First-principles data

Calculations on Al3 B1 Mo2 Zr3 (P6₃/mcm) with a learned potential, Reuss's bound at 300 K, on a structure that the potential relaxed and DFT didn't yield a Reuss bulk modulus at 300 K by a learned potential of 149.2 GPa.
Calculations on GdCo4B4 (P42/n) with a learned potential, Reuss's bound at 300 K, on a structure that the potential relaxed and DFT didn't yield a Reuss bulk modulus at 300 K by a learned potential of 205.1 GPa.
Calculations on Al4 Gd1 Mo2 (I4/mmm) with a learned potential, Reuss's bound at 300 K, on a structure that the potential relaxed and DFT didn't yield a Reuss bulk modulus at 300 K by a learned potential of 132.7 GPa.
Calculations on La1 Nb1 O6 Ti1 (P3) with PET-OMat, Reuss's bound at 300 K (on a structure that the potential relaxed and DFT didn't) yield a Reuss bulk modulus at 300 K by a learned potential of 117 GPa.